Computed values

formula	symmetry	case	measured	method	remark	result
GeSSe	C2, No. 5	C2 order	-	LDA	doubtful: it includes the strain energy of another functional's geometry	energy relative to the I212121 ordering 4.203 meV per atom
Y2ScGaN4	R-3m	-	-	LDA	-	C13 107.8 GPa; C33 380.7 GPa; C44 91.28 GPa
Ga₂CO	P6̄m2, No. 187	-	-	GGA-PBEsol	-	ΔHf -0.4 eV per atom
HfTiO4	Pmn21	at 2 GPa	-	GGA-PBEsol	doubtful	electron effective mass m* 1.57 m_e
GaBN2	Pmm2	-	-	vdW-DF	-	calculated bandgap energy 2.2 eV
Zr2TiC	P63/mmc	-	-	SevenNet-0 (machine-learned potential)	-	GH 29.32 GPa; Young's modulus (Voigt–Reuss–Hill average) 80.46 GPa; C11 180.0 GPa; C12 83.17 GPa; C13 76.06 GPa; C33 129.8 GPa
In₂Ga₂N₃F₃	R3, No. 146	-	-	PET-MAD-S 1.6 (machine-learned potential)	-	lowest q = 0 optical phonon frequency ν_opt (minus sign if imaginary) 65.87 cm⁻¹
IrCoSi₂	Pmn2₁, No. 31	-	-	GGA-PBE	-	mass density 9.743 g/cc; mean NN distance 2.334 Å; unit-cell parameter a 3.080 Å; b-axis lattice constant 5.458 Å; c-axis lattice parameter 6.230 Å; mean bond length between the Co site and its 10 nearest neighbours 2.591 Å
GeSe2	-	sheet, +0.8% biaxial strain in its plane	-	GGA-PBE	-	work function φ 5.7 eV
YN	P63/mmc	started as NiAs type	-	PET-MAD-S 1.6 (machine-learned potential)	-	GH 89.21 GPa; Young's modulus (Voigt–Reuss–Hill average) 222.7 GPa; total energy with respect to the NaCl-type structure 367.9 meV per atom; ν_VRH 0.248; vL (polycrystal) 6.838 km/s; vt (polycrystal) 3.957 km/s
GdYBi2	R-3m	-	-	PBEsol+U	-	magnetic moment per atom 1.8 Bohr magnetons per atom
Ba₂Co₂O₅	Ima2, No. 46	-	-	PBE+U	-	unit-cell parameter a 17.21 Å; b-axis lattice constant 5.670 Å; c-axis lattice parameter 5.626 Å
Pb₂NbTiO₆	P4/mmm, No. 123	+3.6% biaxial strain in the (110) plane, other dimensions held	-	GGA-PBE	doubtful: the k-mesh, or the interpolation on it, may be too coarse	electronic density of states near the Fermi level (within about 0.2 eV) 0.258 states/eV per atom
ordered Sn₀.₀₆₂₅Ge₀.₀₆₂₅Si₀.₈₇₅	P4̄m2, No. 115	-	-	GFN1-xTB (tight binding)	-	lowest q = 0 optical phonon frequency ν_opt (minus sign if imaginary) 70.42 cm⁻¹
niobium diselenide	-	2D slab, +1.5% uniaxial strain in its plane, at right angles to a shortest lattice vector, other dimensions held	-	GFN1-xTB (tight binding)	-	lowest q = 0 optical phonon frequency ν_opt (minus sign if imaginary) 108.8 cm⁻¹
ThCd₂	P6/mmm, No. 191	-	-	LDA	without LO-TO splitting	ω_max(Γ) 153 cm⁻¹
HgI2	-	sheet	-	GGA-PBE	doubtful: the cell is unstable against strain in DFT	mean in-plane stiffness (2D Young's modulus) 15.90 N/m
BaCoSi	P2₁/c, No. 14	-	-	GGA-PBE	-	maximum spin magnetic moment on a single atom 0.000 μ_B
Zr₃Si₃N₈	R3̄m, No. 166	+0.5% uniaxial strain along [11-20]	-	PET-OMAD-S (machine-learned potential)	-	volume per atom 11 Å3/atom
Hf₆WGa₂	P6̄2m, No. 189	-	-	PET-OMat-S (machine-learned potential)	-	ΔHf -0.2 eV per atom
In₂GaAl₃N₆	Cm, No. 8	-1.2% uniaxial strain along [100]	-	GGA-PBEsol	-	E(ε) − E(0) 1.325 meV per atom; uniaxial stress (+ tensile, − compressive) -2.814 GPa
Ga7P5As2	R3m	+1.5% biaxial strain in the (10-10) plane	-	GFN1-xTB (tight binding)	-	E(ε) − E(0) 3.981 meV per atom; mean in-plane stress σ∥ (positive = tensile) 1.838 GPa
ordered Sn₀.₅Si₀.₅O₂	P4̄2₁m, No. 113	-	-	r²SCAN	-	ΘD (elastic) 756.4 K
Os4GeSi3	R3	+3% biaxial strain in the (11-20) plane, other dimensions held	-	GGA-PBEsol	doubtful	electron effective mass m* 1.47 m_e
ordered Ba₀.₅Sr₀.₅Zr₀.₅Ti₀.₅O₃	Pmm2, No. 25	-	-	PW91	doubtful	hole eff. mass (directional harmonic avg.) 1.255 m_e
NbTi₃Si₂Ge₂	Pm, No. 6	+3% biaxial strain in the (001) plane	-	PET-MAD-S 1.6 (machine-learned potential)	-	E(ε) − E(0) 17.83 meV per atom; mean in-plane stress σ∥ (positive = tensile) 5.531 GPa
alpha-zinc phosphide	P4₂/nmc, No. 137	-	band gap = 1.5 eV (300 K, direct)	r²SCAN	-	calculated minimum direct energy gap 0.697 eV
HgTiNSb	P3m1, No. 156	-	-	LDA	doubtful	electronic density of states near the Fermi level (within about 0.2 eV) 0.151 states/eV per atom
ordered CdSe₀.₂₅Te₀.₇₅	I4̄2m, No. 121	-	-	r²SCAN	-	hole eff. mass (directional harmonic avg.) 0.210 m_e
Re₃B	Cmcm, No. 63	-	-	GGA-PBE	-	electronic density of states near the Fermi level (within about 0.2 eV) 0.569 states/eV per atom
ilmenite (TiFeO₃)	-	-1% uniaxial strain along [0001]	-	PBE+U	-	magnetic moment per atom 0.8 Bohr magnetons per atom
antifluorite rubidium telluride	-	-	-	PET-MAD-S 1.6 (machine-learned potential)	-	lowest q = 0 optical phonon frequency ν_opt (minus sign if imaginary) 72.78 cm⁻¹